Computed values

* amorphous InGaZnO4 generated with a cooling rate of 3 K/ps, In atom (bonded to 6 O; 3.86 Å from the defect) at interstitial H (charge -1; as a hydroxyl; nearest metals Ga at 2.4 Å, In at 2.5 Å, Zn at 2.6 Å, In at 2.6 Å and Ga at 3.5 Å): LAK on r²SCAN geometries (remark: such values missed their lab check, which had only other elements; a learned potential made the glass; metals trap two of the electrons, and in HSE06 such forms are almost never as stable as charge +1; includes a lasting rearrangement of the glass) C_Q(¹¹⁵In) 323 MHz